Within HSE12s, Zr4HfSiN2 [P-6m2] (on the lattice of Ti4HfSiN2) is found to have a density of states within about 0.2 eV of the Fermi level of 0.379 states/eV per atom.